First-principles data

formula, case, theory, lowest optical phonon wavenumber at Γ [cm-1]
solid Ga2(C7H17N2O)2(Me)4 (C7H17N2O has SMILES CN(C)CC([O-])CN(C)C), "molecular crystal, P-1 symmetry, 1 formula unit per primitive cell, putative structure isotypic with the In analogue, ordered stand-in for a disordered structure", rev-vdW-DF2, 35